First-principles data

Compound, Space group, Case, Method, Remark, Result
tetragonal MgNiO2(210) slab, P4/mmm, "MgO termination above NiO, from the bulk band edges", HSE06, -, IP 5.60 eV
orthorhombic Zr2Ga3(111) slab, Fdd2, "Ga termination above Ga and Zr and, on the other side, ZrGa termination above Zr", r2SCAN, -, mean surface energy γ 1.77 J/m^2; mean tensile surface stress τ (in-plane average) 1.6 N/m
K2Te, Fm-3m, "Br on Te's site, in the growth that favours it most", r2SCAN+rVV10 with HSE06 band edges, -, defect formation energy at mid-gap -0.39 eV
In3AsSe6, P-1, "interstitial In, in the growth that favours it most", r2SCAN+rVV10 with HSE06 band edges, further charges may be stable, defect formation energy at mid-gap 1.49 eV